We ran PBEsol on SrAuZnGa₂ [I4̄m2] and found that its volume is 20 Å3/atom.
When BaCaSr₂Au₈ [C2/m] is calculated with r2SCAN+D3(BJ)-ATM, the volume is 25 Å3/atom.
We ran PBEsol on Cs₂TiSe₃ [Cmcm] (-1% biaxial strain in the (010) plane) and found that its volume is 33 Å3/atom.
When Cs4ZnSb2 [R-3m] is calculated with HSE06, the volume is 54 Å3/atom.